Computed values

Within r²SCAN, monoclinic Ca2MgGa3 [Cm] is found to have an interband imaginary permittivity ε″ at 0.5 eV of 18, an interband imaginary permittivity ε″ at 0.75 eV of 26, an interband imaginary permittivity ε″ at 1 eV of 20, an interband imaginary permittivity ε″ at 1.25 eV of 20, an interband imaginary permittivity ε″ at 1.5 eV of 27 and an interband imaginary permittivity ε″ at 2 eV of 31.